Simulation summary

LiHgBO₃ (P1̄); PBEsol; magnetization M 0.00 μ_B/atom